r2SCAN+rVV10 predicts that RbCuZnTe2 in I-4m2 has a crystal density of 5.65 g cm⁻³, an energy above the convex hull of competing phases of 21 meV per atom and an atomisation energy per atom of 2.97 eV atom⁻¹.

DFT-HSE06 predicts that Be4Si4SbAs7 in P1 has a calculated E_gap of 1.29 eV.

r2SCAN+rVV10 predicts that Rh4GaGeAs2 in Pm has a volume per atom of 15.1 Å^3/atom.

DFT-r2SCAN gives the HfW7N12(0001) surface in P-31m a work function of 2.56 eV.

r2SCAN+U (on a learned potential's structures, which DFT didn't relax again where its forces were small, with any size correction from that potential's own relaxations) predicts that ZnNi4O5 in C2/m (remark: here with no correction for the supercell's size) has an oxygen vacancy migration energy for three-dimensional diffusion of 2.61 eV.

DFT-PBEsol gives K3LaIrO6 in R-3c a rigidity modulus of 26 GPa and a Young's modulus of 66 GPa.

PBEsol, at the ground state's structure gives CsYSiS4 in P2_12_12_1 an estimated energy of the trivalent cerium 5d state below the bottom of the conduction band of 0.62 eV.

vdW-DF-cx predicts that Rb3Rh2I9 in R-3c has a crystal density of 5.07 g cm⁻³ and an energy above the convex hull of competing phases of 34 meV per atom.

DFT-r2SCAN predicts that the (101) surface of LiSiBO4 in I-4 (remark: may be polar) has a surface formation energy of 1.26 J/m^2.

DFT-HSE06 gives Ba2TiPoO6 in Fm-3m a calculated E_gap of 3.38 eV.

BEEF-vdW, on RPBE's structures gives the Ti3W2SbAs9(001) surface in C2/m (slab: large) a ΔE_ads of H* (DFT, BEEF-vdW) of 0.19 eV, an adsorption energy ΔE_ads of CO calculated with the BEEF-vdW functional of -0.73 eV and a ΔE_H* − ΔE_CO* (BEEF-vdW) of 0.93 eV.

HSE06, as a correction to r2SCAN+rVV10 gives the (011) surface of ZnSeO4 in Pnma an ionization energy (HSE06) of 9.67 eV and an E_vac − E_CBM (HSE06, most stable face) of 5.15 eV.